* hydroxylated α-cristobalite SiO2(101) (single silanols, 4.9 OH/nm²), band of the O-H stretch of weakly hydrogen-bonded OH bonded to Si (2 modes per cell) at the reacting site before the step O-H* + HfCl4 → O-HfCl3* + HCl, cell covering 1.6 square nanometres: rev-vdW-DF2 (remark: not checked against measurements) IR intensity per cell with the field normal to the surface 34 km/mol
* am-InGaZnO4, In atom (with a share of the trapped electrons; neighbours O at 2.13, 2.16 and 2.18 Å; nearest metal In at 2.80 Å; 3.43 Å from the defect) at interstitial H (charge -1; as a hydroxyl; nearest metals Zn at 2.2 Å, Ga at 2.4 Å, Ga at 2.6 Å, In at 2.7 Å and Ga at 3.1 Å): LAK ΔSCF on r2SCAN geometries (remark: not checked against measurements; a learned potential made the glass; the structure isn't a minimum in HSE06; metals trap two of the electrons, and in HSE06 such forms are almost never as stable as charge +1; includes a lasting rearrangement of the glass; without the cell's charged background, about 0.2 eV higher per unit of positive charge) In 3d BE shift vs. mean In BE of the defect-free film 0.06 eV
* the gas-phase dissociative ionization e⁻ + SiCl2(OEt) → SiCl(OEt)⁺ + Cl + 2 e⁻: PBE0-D3(BJ)//ωB97X-D3(BJ) (remark: not checked against measurements) thermodynamic threshold (T = 0 K) 11.68 eV
* amorphous C96H54 (a-C:H, [H] = 36 at.%), one NO molecule, most favorable site in one cell, center to nearest glass atom 2.64 Å before insertion, shortest contact after insertion 2.37 Å for N–H: r2SCAN+rVV10 (remark: not checked against measurements; the glass is a bond-switching model; the search can miss sites where the gas takes an electron or reacts) incorporation energy relative to the isolated gas species (negative if bound) -0.38 eV, zero-point correction to the dissolution energy 0.02 eV
* the gas-phase reaction SeCl(OEt) → SeCl + OEt: ωB97M(2)//PBE0-D3(BJ) (remark: not checked against measurements) bond dissociation enthalpy (BDE) at 298 K 238.6 kJ mol⁻¹
* the reaction Ru(C6H6)(chd)(g) + 31 O3(g) → Ru(s) + 12 CO2(g) + 31 O2(g) + 7 H2O(g), chd: 1,3-cyclohexadiene: RPBE//rev-vdW-DF2 (remark: this method missed its lab check, putting depositions too far uphill) electronic energy of reaction -110.17 eV, ΔG_rxn (200 °C, each gas at 1 bar) -122.16 eV, ΔG_rxn (300 °C, each gas at 1 bar) -124.79 eV, ΔG_rxn (400 °C, each gas at 1 bar) -127.34 eV
* wurtzite Al0.75Sc0.25N with 8.33% Zn on the cation sublattice and 8.33% O on the anion sublattice, zero stress, one Al32Sc12Zn4N44O4 special quasirandom structure (SQS): r2SCAN+rVV10 (remark: this method missed its lab check) ion-clamped dielectric constant perpendicular to c 4.79, ε∞ parallel to c 4.98
* α-Al2O3 [R-3c], Ni on Al's site, charge -1, 2 unpaired electrons, no free-carrier scattering, 1e20 defects/cm³: HSE06 (partly with r2SCAN force constants) + T-matrix and Boltzmann transport (remark: the same calculation in r2SCAN missed its lab check on dopants that give free carriers; leaves out scattering by the defect's spin or reorientation) average phonon-defect scattering rate at 2 THz due to the mass difference only 0.11 ns⁻¹, average phonon-defect scattering rate at 3 THz due to the mass difference only 0.71 ns⁻¹, average phonon-defect scattering rate at 4 THz due to the mass difference only 3.2 ns⁻¹, average phonon-defect scattering rate at 6 THz due to the mass difference only 57 ns⁻¹, average phonon-defect scattering rate at 8 THz due to the mass difference only 75 ns⁻¹, average phonon-defect scattering rate at 12 THz due to the mass difference only 34 ns⁻¹
* first transition state in the aqueous cleavage of the Sb-O bond of Sb(OH)2-OSb(OH)2 (a cluster model of the native oxide of a III-V compound of Sb) by water, 3 further explicit waters, in pure water, associative path; at this point: Sb-O forms: ωB97M-V/SMD//B3LYP-D4 Wiberg bond index of the Sb–O bond to the leaving group 0.69, IAO atomic charge at the Sb centre 1.60 e, IAO charge on the leaving O -0.99 e, Wiberg bond order of the Sb–O bond being formed 0.05
* wurtzite GaN with Mg on 4.17% of the cation sites and O on 4.17% of the anion sites, stress-free, one quasi-random Ga46Mg2N46O2 cell, single domain: PBEsol (remark: not checked against measurements) elastic stiffness constant C11 332 GPa, elastic stiffness constant C12 126 GPa, elastic stiffness constant C13 93 GPa, elastic stiffness constant C33 362 GPa, elastic stiffness constant C44 87 GPa
* one S atom replacing one Si atom 2.5 Å under the Si-terminated (112) face of MoSi2 in its tetragonal form: rev-vdW-DF2 (remark: this method missed its lab check on pure metals) E_f(S_Si) referenced to H2S(g) − H2(g) and solid Si 0.62 eV, energy of segregation from the corresponding site 4.4 Å deep to this site (negative if favorable) -0.09 eV
* a-InGaO (In:Ga = 1:1), O atom (bonded to 3 Ga; 3.22 Å from the defect) at an O vacancy (charge 0; the missing O was bonded to 2 In and 1 Ga; nearest metals In at 1.8 Å, In at 2.3 Å, Ga at 3.0 Å, Ga at 3.1 Å and Ga at 3.3 Å): r2SCAN (remark: such values missed their lab check; a learned potential made the glass) nuclear quadrupole coupling constant C_Q of ¹⁷O 6.39 MHz, ηQ 0.30
* the gas-phase reaction ScCp2(SMe) → ScCp2 + SMe: PBE0-D3(BJ) (remark: not checked against measurements) bond dissociation enthalpy (BDE) at 298 K 338.5 kJ mol⁻¹, reaction entropy at 298 K and 1 bar 183 J/(mol K)
* an isolated pair of neutral Mg and Sr atoms, lowest electronic state found, head-on collision, by centre-of-mass energy: scalar-relativistic CCSD(T) (remark: not checked against measurements; less sure, as one determinant describes the pair poorly) minimum internuclear distance at a collision energy of 10 eV 1.750 Å, minimum internuclear distance at a collision energy of 30 eV 1.360 Å
* amorphous 1:3:6 indium-gallium-zinc oxide, Zn atom (neighbours O at 1.90, 1.90, 2.04 and 2.19 Å; nearest metal Ga at 2.82 Å; 2.99 Å from the defect) at interstitial H (charge +1; as a hydroxyl; nearest metals Zn at 2.5 Å, Zn at 2.5 Å, In at 2.7 Å, Ga at 2.9 Å and Zn at 3.0 Å): LAK on r2SCAN geometries (remark: such values missed their lab check; a learned potential made the glass; the structure isn't a minimum in HSE06) ⁶⁷Zn NQCC (C_Q) -34.2 MHz, ηQ 0.67
* hexagonal cobalt (Co) [#194], phosphorus atoms randomly occupying cobalt lattice sites, 6.2 per 100 host sites, ferromagnetic initial configuration, static lattice, directionally averaged, two-current model: LDA + Kubo-Greenwood on PBEsol geometries (remark: not checked against measurements; spin mixing could raise it; functionals differ widely on it) ρ_res 43.5 μΩ·cm, specific residual resistivity of the defects ρ0/c 7.0 μΩ cm per % of sites
* bare wurtzite ZnO(10-10), ligand transfer O* + MoF6 → O-MoF5* + F*, which hands F to a top Zn atom (originally bonded to 3 O), 1.34 nm² cell: HSE06-D3(BJ)//r2SCAN+rVV10 (remark: not checked against measurements) ΔE_ads before reaction (negative if bound) -2.22 eV, reaction energy relative to the separated reactants -1.98 eV
* diamond cubic silicon, complex of an interstitial H atom and substitutional Ag, charge -1, Cs symmetry, local vibrational mode: the 2nd highest of 2: RPBE at r2SCAN's lattice ω_harm (64-site cell, 1 k-point) 1185 1/cm
* gaseous CoHF: PBE0-D3(BJ) Co-H bond length (central atom to ligand) 1.565 Å, Co-F bond length (central atom to ligand) 1.761 Å, intrinsic atomic orbital (IAO) charge of the central Co atom 1.21 e, Bader partial charge on the Co centre 1.14 e
* 180° domain wall on (010) in polar orthorhombic (Pca21) Hf0.5Zr0.5O2, with the tetragonal pattern reversed and the polar layers in register, which is locally Pbca, cations ordered in planes that alternate along c: r2SCAN+rVV10 lav(Hf), domain interior 2.144 Å, lav(Zr), domain interior 2.159 Å, d_mean(Hf) at the domain wall 2.142 Å, d_mean(Zr) at the domain wall 2.158 Å, average Hf bond length in the activated state for wall propagation 2.173 Å, average Zr bond length in the activated state for wall propagation 2.185 Å
* tetragonal (P42/nmc) Hf0.5Zr0.5O2 with Gd on 12.5% of the cation sites, Ti on 6.25% of the cation sites and compensating vacancies on 3.12% of the O sites, stress-free, one quasi-random Hf13Zr13Gd4Ti2O62 cell: r2SCAN+rVV10 (remark: the tetragonal cell is distorted, and is tetragonal only on average) ECN of Ti 4.6, average bond length of Ti 1.910 Å, ECN of O 3.3, average bond length of O 2.138 Å
* hydroxylated monoclinic ZrO2(-111), with 4.5 bridging OH per nm², carrying the product of O-H* + Ru(tmm)(CO)3 → O-Ru(CO)3(tmm·H)*, reaction Ru(CO)3(tmm·H)* + H2 → Ru(CO)2(tmm·H)(H2)* + CO, 1.33 nm² surface unit cell, gas-phase pressure of 10 Pa: transition-state theory on r2SCAN+rVV10 (remark: not checked against measurements) Arrhenius activation energy for desorption of the gaseous product at 250 °C 0.38 eV, log₁₀ of the Arrhenius prefactor for desorption of the gaseous reaction product, in s⁻¹, at 250 °C 15.3, log10[k_des(product) (s⁻¹)] at 250 °C 11.6
* clean TiN(100), reaction MoOCl4 → MoOCl3* + Cl* at a full inhibitor layer of pyridine (bound by pyridine → C5H4N* + ½ H2; 4.5 per nm²), cell footprint 1.78 nm²: rev-vdW-DF2//r2SCAN+rVV10 (remark: not checked against measurements; its electronic state is in doubt) transition-state energy relative to the separated reactants -1.30 eV, ΔETS = ETS(with inhibitor) − ETS(without inhibitor), best site on each surface 3.17 eV
* gaseous ZrF4(PH3), name: tetrafluoro(phosphine)zirconium: ωB97X-D3(BJ) Zr–F distance (center to ligand) 1.918 Å, distance between Zr and P 2.897 Å, smallest F–Zr–F bond angle 102 degrees, largest F–Zr–F bond angle 116 degrees, minimum F-Zr-P angle 78 degrees, largest ∠F–Zr–P 180 degrees
* clean copper (111) surface, reaction Hf(NMe2)4 → Hf(NMe2)3* + NMe2* (Hf(NMe2)4 = tetrakis(dimethylamido)hafnium) at a full inhibitor layer of ethanol (bound by EtOH → C2H5O* + ½ H2; 4.7 per nm²), 1.48 nm² surface unit cell, gas-phase pressure of 10 Pa: transition-state theory on rev-vdW-DF2//r2SCAN+rVV10 (remark: not checked against measurements; a product has no bond to the surface, and might desorb; from a constrained structure, not a true saddle; includes a rearrangement of the surface; the inhibitors move aside, over an unknown barrier; the product can fall back, so it assumes a further step that takes 1 s; with estimated vibrations) log10 of the site-normalized net reaction rate in s⁻¹ at 150 °C, with competing channels neglected -16.8, log10 of the site-normalized net reaction rate in s⁻¹ at 250 °C, with competing channels neglected -14.7, log10 of the site-normalized net reaction rate in s⁻¹ at 350 °C, with competing channels neglected -13.3
* amorphous TiO2 with 4.1 OH per nm², reaction O-H* + Hf(MeCp)2Me2 → O-Hf(MeCp)2Me* + CH4 (Hf(MeCp)2Me2 = dimethylbis(methylcyclopentadienyl)hafnium), 1.46 nm² cell, gas at 10 Pa: transition-state theory on optB88-vdW//r2SCAN+rVV10 (remark: r2SCAN+rVV10 missed its lab check on sticking probabilities; one patch of a glass that a learned potential made) Arrhenius activation energy Ea with the adsorbed state as initial state, T = 250 °C 0.23 eV, log10 of the first-order rate constant for reaction of the adsorbed species, in s⁻¹, at 250 °C 9.5, base-10 logarithm of the reverse rate coefficient in s⁻¹ at 250 °C -10.6, log10 of the reactive sticking coefficient at 250 °C 0.0
* gaseous Sb(OH)⁻, doublet, anion of: hydroxoantimony: ωB97X-D3(BJ) ZPVE 0.328 eV
* dissociative (e,2e) reaction of gas-phase SeF6 leading to neutral SeF5 and the F⁺ ion: CCSD(T)//ωB97X-D3(BJ) (remark: not checked against measurements) thermodynamic threshold (T = 0 K) 21.29 eV
* gas-phase reaction CrF2 → CrF + F: CCSD(T)//PBE0-D3(BJ) (remark: a large T1 diagnostic) bond dissociation enthalpy (BDE) at 298 K 509.9 kJ mol⁻¹
* the reaction Ni(Me-amd)* → Ni(CH3NC(CH3)NCH2)* + H* on Al/Ni-terminated NiAl(110), Me-amd: N,N'-dimethylacetamidinate: optB88-vdW//rev-vdW-DF2 (remark: this method puts whole depositions too far uphill) energy change of the surface reaction, each species adsorbed on its own 0.52 eV
* gas-phase dissociative electron attachment e⁻ + AlCl(NHtBu) → AlCl⁻ + NHtBu: CCSD(T)//ωB97X-D3(BJ) (remark: not checked against measurements) thermodynamic threshold (T = 0 K) 2.09 eV
* O vacancy with 2 added H atoms near the amorphous Al2O3/amorphous InGa3Zn2O8 interface, 0.3 Å into the a-InGa3Zn2O8 from interface 1: HISS (remark: one site in one model; the passivant doesn't stay bonded at the defect; a nearby site is lower; a lower state of another sort isn't counted; includes a wider rearrangement of the stack; an unsure charge correction; its depth differs with its charge; the same calculation in HSE06 missed its lab check) +4/+2 trap level above the valence band edge of amorphous InGa3Zn2O8 2.76 eV